DFT-r2SCAN gives the (210) CsCl-type AgCd surface a surface energy σ of 0.93 J/m^2.
G0W0 from r²SCAN gives trigonal BaSr₂MgSi₂O₈ (#164) a calculated E_g (G0W0) of 7.93 eV.
DFT-r2SCAN predicts that orthorhombic SnIrSe (#61) has a ΔH_f of -0.37 eV atom⁻¹.
DFT (LDA) predicts that MAX-phase Zr₂GaC has a G-modulus of 95 GPa and a Young modulus of 234 GPa.
r²SCAN0 predicts that monoclinic Ba₂₄Sr₁₁CrO₃₆ (#6) has a mass density of 5.77 g/cm³ and an E_compound − E_competing phases of 45 meV per atom.
DFT-r2SCAN gives the (11-20) surface of Co2AlSi2 (P-3m1) (remark: on (11−20), nearest to Co) a kinetic barrier to dissociative adsorption of H₂ gas with the r2SCAN meta-GGA of 0.044 eV and a r2SCAN TS energy for H₂ dissociation relative to the gas-phase molecule and clean surface of 0.04 eV.
DFT-r2SCAN gives InPF6 (R-3m) a bulk elastic modulus of 17 GPa.
DFT-r2SCAN gives the (110) monoclinic CaBi₄O₉ surface (#13) a surface energy σ of 0.62 J/m^2.
DFT-r2SCAN gives monoclinic Ce₂Ni₃Ru₃B₄ (#10) a largest atomic magnetic moment of 0.57 Bohr magnetons, a volume magnetization μ_0M of 0.09 T, an absolute spin polarisation at the Fermi level of 59 % and an energy of the lowest non-ferromagnetic order relative to the ferromagnetic state of 7 meV per magnetic atom.
DFT-r2SCAN gives monoclinic Nd₄N₂S₃ (#12) a mass density of 5.41 g/cm³ and an E_compound − E_competing phases of -32 meV per atom.
r²SCAN+rVV10 gives Ag2HgSiSe3S (Cm) a bulk elastic modulus of 46 GPa.
optB86b-vdW gives orthorhombic (NO₂)₈BiSb₇F₄₈ (#71) a volume of 13.8 Å³/atom.
r²SCAN+rVV10 gives rhombohedral CdIn₄P₄Se (#160) a bulk elastic modulus of 67 GPa.
DFT-r2SCAN predicts that the (113) surface of CaGa2Se4 (Fddd) has a surface energy σ of 0.43 J/m^2.
DFT-r2SCAN predicts that Ag2HgSnSe3S (Cm) has an ε_elec from r2SCAN of 11.64.
DFT-r2SCAN predicts that rhombohedral Fe₅Ge₂ (#166) has a magnetic moment of 1.80 μ_B/atom.